Computed values

According to r2SCAN+rVV10, single Ti atom on free-standing monolayer 1H-MoSe2 with one Se of the top layer substituted by O (most stable binding configuration) has a d_min(Ti–Se) of 2.53 angstrom.